Calculated properties

ruthenium (space group P63/mmc), in biaxial tension in (0001), equal strains in the plane, free along its normal; DFT (r2SCAN); minimum phonon frequency over q-points commensurate with a small supercell at a biaxial strain of 10% (excluding acoustic modes at Γ, imaginary given as negative): 1.62 THz
iridium (space group Fm-3m), under a constant hydrostatic pressure of 4 GPa, in tension along [111], other stresses relaxed, stress and strain counted from the hydrostatic state; DFT (r2SCAN); frequency of the softest non-translational phonon mode in a small supercell under 5% tensile strain (negative values denote imaginary modes): 2.21 THz; frequency of the softest non-translational phonon mode in a small supercell under 7.5% tensile strain (negative values denote imaginary modes): 0.49 THz
zirconium diboride (space group P6/mmm), AlB2-type structure, in shear on (11-20) along [0001], other stresses relaxed; DFT (r2SCAN); lowest vibrational frequency of a small supercell strained 14% in shear (rigid translations removed, imaginary shown as negative): 4.11 THz; lowest vibrational frequency of a small supercell strained 21% in shear (rigid translations removed, imaginary shown as negative): 2.48 THz
silicon carbide (space group P63mc), 4H polytype, in uniaxial strain normal to (10-10), lateral lattice held; DFT (r2SCAN); frequency of the softest non-translational phonon mode in a small supercell under 15% tensile strain (negative values denote imaginary modes): 5.72 THz
Al3Sc (space group Pm-3m), L12 structure, in tension along [111], other stresses relaxed; DFT (r2SCAN); frequency of the softest non-translational phonon mode in a small supercell under 15% tensile strain (negative values denote imaginary modes): 1.32 THz
aluminum nitride (space group P63mc), wurtzite structure, in uniaxial strain normal to (11-20), lateral lattice held; DFT (r2SCAN) (remark: past the first instability in r2SCAN); frequency of the softest non-translational phonon mode in a small supercell under 24% tensile strain (negative values denote imaginary modes): 3.30 THz
indium antimonide (space group F-43m), in tension along [100], other stresses relaxed; DFT (r2SCAN); frequency of the softest non-translational phonon mode in a small supercell under 27.5% tensile strain (negative values denote imaginary modes): 0.72 THz
titanium nitride (space group Fm-3m), in shear on (110) along [001], other stresses relaxed; DFT (r2SCAN); lowest vibrational frequency of a small supercell strained 21% in shear (rigid translations removed, imaginary shown as negative): 3.52 THz; lowest vibrational frequency of a small supercell strained 28% in shear (rigid translations removed, imaginary shown as negative): 1.58 THz
aluminum (space group Fm-3m), in compression along [100], other stresses relaxed; DFT (r2SCAN); lowest normal-mode frequency of a small supercell at 10% compression strain (center-of-mass translations omitted, negative for an unstable mode): 2.05 THz
aluminum oxide (space group R-3c), corundum-type structure, in tension along [2-1-10], other stresses relaxed; DFT (r2SCAN); frequency of the softest non-translational phonon mode in a small supercell under 10% tensile strain (negative values denote imaginary modes): 4.92 THz; frequency of the softest non-translational phonon mode in a small supercell under 12.5% tensile strain (negative values denote imaginary modes): 2.27 THz
gallium arsenide (space group F-43m), in shear on (111) along [11-2], other stresses relaxed; DFT (r2SCAN); lowest vibrational frequency of a small supercell strained 28% in shear (rigid translations removed, imaginary shown as negative): 1.86 THz
tungsten disilicide (space group I4/mmm), C11b structure, in shear on (001) along [100], other stresses relaxed; DFT (r2SCAN); lowest vibrational frequency of a small supercell strained 14% in shear (rigid translations removed, imaginary shown as negative): 2.91 THz; lowest vibrational frequency of a small supercell strained 21% in shear (rigid translations removed, imaginary shown as negative): 0.91 THz
ruthenium aluminide (space group Pm-3m), in tension along [221], other stresses relaxed; DFT (r2SCAN) (remark: run without spin, though a magnetic state lies lower at the highest stress); frequency of the softest non-translational phonon mode in a small supercell under 10% tensile strain (negative values denote imaginary modes): 2.27 THz; frequency of the softest non-translational phonon mode in a small supercell under 12.5% tensile strain (negative values denote imaginary modes): 1.54 THz
Rh (space group Fm-3m), in compression along [111], other stresses relaxed; DFT (r2SCAN) (remark: run without spin, though a magnetic state lies lower at the highest stress); lowest normal-mode frequency of a small supercell at 8% compression strain (center-of-mass translations omitted, negative for an unstable mode): 2.65 THz; lowest normal-mode frequency of a small supercell at 10% compression strain (center-of-mass translations omitted, negative for an unstable mode): 1.45 THz
copper (space group Fm-3m), in biaxial tension in (100), equal strains in the plane, free along its normal; DFT (r2SCAN); minimum phonon frequency over q-points commensurate with a small supercell at a biaxial strain of 5% (excluding acoustic modes at Γ, imaginary given as negative): 2.16 THz
molybdenum (space group Im-3m), in tension along [210], other stresses relaxed; DFT (r2SCAN); frequency of the softest non-translational phonon mode in a small supercell under 12.5% tensile strain (negative values denote imaginary modes): 2.76 THz
SiO2 (space group P3121), α-quartz structure, in biaxial tension in (0001), equal strains in the plane, free along its normal; DFT (r2SCAN); minimum phonon frequency over q-points commensurate with a small supercell at a biaxial strain of 22% (excluding acoustic modes at Γ, imaginary given as negative): 3.37 THz; minimum phonon frequency over q-points commensurate with a small supercell at a biaxial strain of 32% (excluding acoustic modes at Γ, imaginary given as negative): 3.80 THz
MoSi2 (space group I4/mmm), C11b structure, in hydrostatic tension; DFT (r2SCAN); lowest phonon frequency on a small supercell's q-grid at mean linear strain ε = 10% (zone-centre acoustic modes omitted, negative for an unstable mode): 1.31 THz
zirconium nitride (space group Fm-3m), in shear on (001) along [110], other stresses relaxed; DFT (r2SCAN); lowest vibrational frequency of a small supercell strained 24.5% in shear (rigid translations removed, imaginary shown as negative): 2.35 THz
lanthana (space group P-3m1), A-type structure, in shear on (11-20) along [0001], other stresses relaxed; DFT (r2SCAN) (remark: the indices depend on the axes' setting, which may be turned 180° about c from the usual one); lowest vibrational frequency of a small supercell strained 28% in shear (rigid translations removed, imaginary shown as negative): 1.74 THz
nickel monoaluminide (space group Pm-3m), in compression along [100], other stresses relaxed; DFT (r2SCAN) (remark: past the first instability in r2SCAN); lowest normal-mode frequency of a small supercell at 12% compression strain (center-of-mass translations omitted, negative for an unstable mode): -1.85 THz; lowest normal-mode frequency of a small supercell at 20% compression strain (center-of-mass translations omitted, negative for an unstable mode): -3.85 THz; lowest normal-mode frequency of a small supercell at 30% compression strain (center-of-mass translations omitted, negative for an unstable mode): -9.65 THz
gallium phosphide (space group F-43m), in tension along [110], other stresses relaxed; DFT (r2SCAN); frequency of the softest non-translational phonon mode in a small supercell under 22.5% tensile strain (negative values denote imaginary modes): 1.93 THz
silver (space group Fm-3m), in shear on (001) along [100], other stresses relaxed; DFT (r2SCAN); lowest vibrational frequency of a small supercell strained 10.5% in shear (rigid translations removed, imaginary shown as negative): 0.76 THz
TiSi2 (space group Fddd), C54 structure, axes b < a < c, in tension along [001], other stresses relaxed; DFT (r2SCAN); frequency of the softest non-translational phonon mode in a small supercell under 5% tensile strain (negative values denote imaginary modes): 3.74 THz; frequency of the softest non-translational phonon mode in a small supercell under 7.5% tensile strain (negative values denote imaginary modes): 3.21 THz